First-principles data

Au, at 12 GPa by PBE+D3(BJ) -> density of states within about 0.2 eV of the Fermi level 0.273 states/eV per atom, mean Fermi velocity 13.72 10⁵ m/s
InAlP2 [P3m1] by DFT (PBE) -> density 3.601 g/cm³, mean distance to the nearest neighbour 2.432 Å, lattice constant a 4.038 Å, lattice constant c 6.653 Å, mean distance from the P site to its 4 nearest neighbours 2.482 Å
Ge2SSb2SeTe3 [#8], at 2 GPa by r2SCAN meta-GGA -> volume 28 Å³ per atom
BiCd3P [#67] by DFT (PBE) (remark: doubtful) -> density of states within about 0.2 eV of the Fermi level 0.323 states/eV per atom